First-principles data

Formula & System & Method & Remark & Result \\
\hline
amorphous InGaO_x (In/Ga = 1/2) & Ga atom (bonded to 4 O at 1.84 to 1.89 Å) (the lower in coupling of 2 such), pristine structure from quench run 4 & HSE06 on r2SCAN geometries & such values missed their lab check; a learned potential made the glass & nuclear quadrupole coupling constant C_Q of ⁷¹Ga -8.4 MHz \\
amorphous indium gallium zinc oxide with an atomic ratio of In:Ga:Zn = 1:2:1 & Ga atom (bonded to 5 O; 3.27 Å from the defect) at an O vacancy holding one H (charge -1; as H on metal; the missing O was bonded to 2 In, 1 Ga and 1 Zn; nearest metals Zn at 1.9 Å, In at 2.3 Å, In at 2.3 Å, Ga at 2.5 Å and In at 3.4 Å) & DFT-r2SCAN & such values missed their lab check; a learned potential made the glass; it may ionize in a larger cell; metals trap two of the electrons, and in HSE06 such forms are almost never as stable as charge +1 & nuclear quadrupole coupling constant C_Q of ⁷¹Ga 14.9 MHz; asymmetry parameter η of the electric field gradient tensor 0.63 \\
amorphous GaZnO_x (Ga/Zn = 1/1) & Ga atom (bonded to 4 O at 1.81 to 1.87 Å) (the highest in coupling of 3 such), pristine structure from quench run 8 & HSE06 on r2SCAN geometries & such values missed their lab check; a learned potential made the glass & nuclear quadrupole coupling constant C_Q of ⁷¹Ga 15.4 MHz \\
am-Ga2O3 & Ga atom (bonded to 5 O; 3.11 Å from the defect) at an O vacancy holding one H (charge +1; as H on metal; the missing O was bonded to 3 Ga; nearest metals Ga at 1.6 Å, Ga at 2.8 Å, Ga at 3.0 Å, Ga at 3.1 Å and Ga at 3.3 Å) & HSE06 on r2SCAN geometries & such values missed their lab check; a learned potential made the glass & nuclear quadrupole coupling constant C_Q of ⁷¹Ga -17.3 MHz \\
amorphous Ga-Zn oxide (Ga:Zn = 5:1) & Ga atom (bonded to 4 O; 3.14 Å from the defect) at an O vacancy with one H 2.2 Å away (charge -1; as H on metal; the missing O was bonded to 2 Ga and 1 Zn; the metals nearest to the vacant site are Ga at 1.6 Å, Ga at 1.7 Å, Zn at 2.4 Å, Ga at 3.0 Å and Ga at 3.1 Å) & HSE06 on r2SCAN geometries & such values missed their lab check; a learned potential made the glass; metals trap two of the electrons & nuclear quadrupole coupling constant C_Q of ⁷¹Ga -13.0 MHz \\
amorphous indium gallium zinc oxide with an atomic ratio of In:Ga:Zn = 2:3:1 & Ga atom (bonded to 4 O; 3.99 Å from the defect) at an O vacancy holding one H (charge +1; as H on metal; the missing O was bonded to 1 In, 2 Ga and 1 Zn; nearest metals Ga at 2.0 Å, Zn at 2.1 Å, In at 2.3 Å, Ga at 2.4 Å and Ga at 3.4 Å) & HSE06 on r2SCAN geometries & such values missed their lab check; a learned potential made the glass; includes a lasting rearrangement of the glass & nuclear quadrupole coupling constant C_Q of ⁷¹Ga 14.3 MHz \\
amorphous InGaO_x (In/Ga = 1/5) & Ga atom (bonded to 4 O at 1.81 to 1.90 Å) (the lower in coupling of 2 such), pristine structure from quench run 3 & DFT-r2SCAN & such values missed their lab check; a learned potential made the glass & nuclear quadrupole coupling constant C_Q of ⁷¹Ga -23.7 MHz; asymmetry parameter η of the electric field gradient tensor 0.70 \\
amorphous indium gallium zinc oxide with an atomic ratio of In:Ga:Zn = 1:3:2 & Ga atom (bonded to 5 O; 3.92 Å from the defect) at an O vacancy with one H 3.6 Å away (charge -1; as H on metal; the missing O was bonded to 1 Ga and 3 Zn; the metals nearest to the vacant site are Zn at 1.2 Å, Ga at 1.6 Å, Zn at 2.4 Å, Ga at 3.0 Å and Ga at 3.5 Å) & DFT-r2SCAN & such values missed their lab check; a learned potential made the glass; metals trap two of the electrons, and in HSE06 such forms are almost never as stable as charge +1 & nuclear quadrupole coupling constant C_Q of ⁷¹Ga -11.7 MHz; asymmetry parameter η of the electric field gradient tensor 0.64 \\
InGaZnO4 (amorphous, quench rate = 3 K/ps) & Ga atom (bonded to 4 O; 3.18 Å from the defect) at an O vacancy with one H 3.4 Å away (charge -1; as H on metal; the missing O was bonded to 2 Ga and 2 Zn; the metals nearest to the vacant site are Zn at 1.3 Å, Zn at 1.6 Å, Ga at 2.3 Å, In at 2.8 Å and Ga at 3.2 Å) & HSE06 on r2SCAN geometries & such values missed their lab check; a learned potential made the glass; it may ionize in a larger cell; metals trap two of the electrons, and in HSE06 such forms are almost never as stable as charge +1 & nuclear quadrupole coupling constant C_Q of ⁷¹Ga 21.8 MHz \\
amorphous Ga-Zn oxide (Ga:Zn = 1:2) & Ga atom (bonded to 4 O; 3.75 Å from the defect) at an O vacancy holding one H (charge +1; as H on metal; the missing O was bonded to 4 Zn; nearest metals Zn at 1.7 Å, Zn at 1.9 Å, Zn at 2.1 Å, Zn at 2.4 Å and Zn at 3.4 Å) & DFT-r2SCAN & such values missed their lab check; a learned potential made the glass & nuclear quadrupole coupling constant C_Q of ⁷¹Ga 21.6 MHz; asymmetry parameter η of the electric field gradient tensor 0.38 \\
amorphous In-Ga-Zn oxide (In:Ga:Zn = 3:2:1) & Ga atom (bonded to 5 O; 2.94 Å from the defect) at interstitial H (charge -1; as H on metal; nearest metals In at 1.9 Å, In at 2.2 Å, In at 2.7 Å, In at 2.8 Å and Ga at 2.9 Å) & DFT-r2SCAN & such values missed their lab check; a learned potential made the glass; usually not the lowest form at this charge & nuclear quadrupole coupling constant C_Q of ⁷¹Ga 14.6 MHz; asymmetry parameter η of the electric field gradient tensor 0.36 \\
amorphous In-Ga oxide (In:Ga = 3:1) & Ga atom (bonded to 6 O; 3.49 Å from the defect) at an O vacancy (charge 0; the missing O was bonded to 4 In; nearest metals In at 1.7 Å, In at 2.3 Å, In at 2.6 Å, In at 2.7 Å and Ga at 2.9 Å) & LAK on r2SCAN geometries & such values missed their lab check; a learned potential made the glass; it may ionize in a larger cell & nuclear quadrupole coupling constant C_Q of ⁷¹Ga 20.7 MHz \\
amorphous GaZnO_x (Ga/Zn = 2/1) & Ga atom (bonded to 4 O; 3.16 Å from the defect) at an O vacancy holding one H (charge +1; as H on metal; the missing O was bonded to 2 Ga and 1 Zn; nearest metals Ga at 1.8 Å, Zn at 2.1 Å, Ga at 2.7 Å, Ga at 3.6 Å and Ga at 3.6 Å) & HSE06 on r2SCAN geometries & such values missed their lab check; a learned potential made the glass; the sign means little, as η is near 1 & nuclear quadrupole coupling constant C_Q of ⁷¹Ga -18.3 MHz \\
amorphous indium gallium zinc oxide with an atomic ratio of In:Ga:Zn = 1:1:2 & Ga atom (bonded to 4 O at 1.80 to 1.89 Å) (the 3rd highest in coupling of 3 such), pristine structure from quench run 8 & HSE06 on r2SCAN geometries & such values missed their lab check; a learned potential made the glass & nuclear quadrupole coupling constant C_Q of ⁷¹Ga -20.1 MHz \\
amorphous In-Ga-Zn oxide (In:Ga:Zn = 2:1:2) & Ga atom (bonded to 4 O at 1.81 to 1.86 Å), defect-free, quenched sample 6 & DFT-r2SCAN & such values missed their lab check; a learned potential made the glass & nuclear quadrupole coupling constant C_Q of ⁷¹Ga -12.0 MHz; asymmetry parameter η of the electric field gradient tensor 0.33 \\
amorphous InGaO_x (In/Ga = 1/1) & Ga atom (bonded to 4 O; 2.34 Å from the defect) at an O vacancy holding two H (charge +2; as one H on metal and a hydroxyl; the missing O was bonded to 3 In and 1 Ga; nearest metals In at 2.0 Å, In at 2.2 Å, Ga at 2.4 Å, In at 2.8 Å and In at 3.8 Å) & LAK on r2SCAN geometries & such values missed their lab check; a learned potential made the glass & nuclear quadrupole coupling constant C_Q of ⁷¹Ga -20.6 MHz \\
amorphous In-Ga-Zn oxide (In:Ga:Zn = 1:4:1) & Ga atom (bonded to 4 O; 3.92 Å from the defect) at an O vacancy holding one H (charge +1; as H on metal; the missing O was bonded to 2 Ga and 1 Zn; nearest metals Ga at 1.9 Å, Ga at 1.9 Å, Zn at 2.3 Å, Zn at 3.6 Å and Zn at 3.7 Å) & LAK on r2SCAN geometries & such values missed their lab check; a learned potential made the glass; the sign means little, as η is near 1 & nuclear quadrupole coupling constant C_Q of ⁷¹Ga -24.9 MHz \\
amorphous indium gallium zinc oxide with an atomic ratio of In:Ga:Zn = 2:1:1 & Ga atom (bonded to 4 O; 3.38 Å from the defect) at interstitial H (charge -1; as a hydroxyl; nearest metals Zn at 2.6 Å, Ga at 2.7 Å, In at 2.7 Å, In at 2.7 Å and Zn at 3.1 Å) & DFT-r2SCAN & such values missed their lab check; a learned potential made the glass; it may ionize in a larger cell; metals trap two of the electrons, and in HSE06 such forms are almost never as stable as charge +1 & nuclear quadrupole coupling constant C_Q of ⁷¹Ga -24.6 MHz; asymmetry parameter η of the electric field gradient tensor 0.65 \\
amorphous indium gallium zinc oxide with an atomic ratio of In:Ga:Zn = 3:1:2 & Ga atom (bonded to 4 O; 3.89 Å from the defect) at an O vacancy holding two H (charge +2; as one H on metal and a hydroxyl; the missing O was bonded to 4 In; nearest metals In at 2.1 Å, In at 2.3 Å, In at 2.3 Å, In at 2.6 Å and Ga at 3.5 Å) & HSE06 on r2SCAN geometries & such values missed their lab check; a learned potential made the glass & nuclear quadrupole coupling constant C_Q of ⁷¹Ga 12.0 MHz \\
amorphous indium gallium zinc oxide with an atomic ratio of In:Ga:Zn = 3:1:1 & Ga atom (bonded to 4 O; 2.55 Å from the defect) at interstitial H (charge -1; as a hydroxyl; nearest metals Ga at 2.5 Å, In at 2.6 Å, In at 2.7 Å, Zn at 2.8 Å and In at 2.8 Å) & LAK on r2SCAN geometries & such values missed their lab check; a learned potential made the glass; it may ionize in a larger cell; metals trap two of the electrons, and in HSE06 such forms are almost never as stable as charge +1 & nuclear quadrupole coupling constant C_Q of ⁷¹Ga -22.8 MHz \\